Computed values

ordered Zr2N2Te0.25Se0.75 (#44)
functional: r2SCAN meta-GGA
mean interatomic distance between tellurium and its 12 nearest neighbouring atoms: 3.165 Å